First-principles data

* Pt6GaAl (P4/mmm): DFT (PBEsol) reflectance at 589 nm 61.24 %, refractive index at 589 nm 4.936, extinction coefficient at 589 nm 3.962, refractive index at 193 nm 1.846, extinction coefficient at 193 nm 1.609
* GaAl2Hf (#22): BEEF-vdW reflectance at 589 nm 55.29 %, refractive index at 589 nm 5.500, refractive index at 193 nm 0.847, extinction coefficient at 193 nm 2.771
* AlPtHf (#189): rMGGAC (remark: doubtful: the cells may differ in a second way, such as a distortion that only some of them made, so their differences needn't come from the stated change) reflectance at 589 nm 53.99 %, refractive index at 589 nm 4.381, extinction coefficient at 589 nm 3.022, refractive index at 193 nm 1.717, extinction coefficient at 193 nm 2.015
* zinc oxide, Zr replacing Zn (Zr_{Zn}), 1/18 substitution: TASK reflectance at 589 nm 0.668 %, refractive index at 589 nm 0.965, extinction coefficient at 589 nm 0.157, refractive index at 193 nm 1.986, extinction coefficient at 193 nm 0.415
* In3AlN3As (#6): r2SCAN+rVV10 reflectance at 589 nm 23.84 %, refractive index at 589 nm 2.886, extinction coefficient at 589 nm 0.238, refractive index at 193 nm 2.019, extinction coefficient at 193 nm 1.699
* SnCu4SiSe2Te4 (#8): DFT (r2SCAN) reflectance at 589 nm 32.09 %, refractive index at 589 nm 3.052, extinction coefficient at 589 nm 1.248, refractive index at 193 nm 2.021, extinction coefficient at 193 nm 2.013
* Ni4RhCoSi6 (#139): MVS reflectance at 589 nm 49.50 %, refractive index at 589 nm 2.702, extinction coefficient at 589 nm 2.775, refractive index at 193 nm 3.359, extinction coefficient at 193 nm 2.006
* VZr2Ta3Hf3 (#146): DFT (r2SCAN) reflectance at 589 nm 54.45 %, refractive index at 589 nm 2.483, extinction coefficient at 589 nm 3.110, refractive index at 193 nm 1.307, extinction coefficient at 193 nm 2.510
* AlNi2Ti (#225): MS-B86bl reflectance at 589 nm 47.10 %, refractive index at 589 nm 3.993, extinction coefficient at 589 nm 2.294, refractive index at 193 nm 1.525, extinction coefficient at 193 nm 1.899
* Bi2GaTi3Zr3 (#189): DFT (PBEsol) reflectance at 589 nm 44.35 %, refractive index at 589 nm 3.063, extinction coefficient at 589 nm 2.347, refractive index at 193 nm 1.709, extinction coefficient at 193 nm 2.967
* wurtzite beryllium selenide: HSE06+BSE reflectance at 589 nm 19.69 %, refractive index at 589 nm 2.595
* Ca2AgCu3P4 (P-4m2), Sb substituting for P (site 3 of 3), 25% Sb: DFT (r2SCAN) reflectance at 589 nm 31.81 %, refractive index at 193 nm 1.409, extinction coefficient at 193 nm 1.908
* Cu2HgGeTe2S2 (Fmm2): SCAN reflectance at 589 nm 33.12 %, refractive index at 589 nm 3.084, extinction coefficient at 589 nm 1.330, refractive index at 193 nm 1.885, extinction coefficient at 193 nm 1.952
* Hf2In4Ga (P4/mbm): r2SCAN-L reflectance at 589 nm 55.05 %, refractive index at 589 nm 3.501, extinction coefficient at 589 nm 3.301, refractive index at 193 nm 0.815, extinction coefficient at 193 nm 2.520
* Ga2Au5PdSr2 (#99): v2-sregTM reflectance at 589 nm 68.80 %, refractive index at 589 nm 1.767, extinction coefficient at 589 nm 3.873, refractive index at 193 nm 1.223, extinction coefficient at 193 nm 1.514
* SrAu4In (F-43m), K substituting for Sr, 25% K: SCAN (remark: doubtful: the k-mesh, or the interpolation on it, may be too coarse) reflectance at 589 nm 65.98 %, refractive index at 589 nm 2.151, extinction coefficient at 589 nm 3.920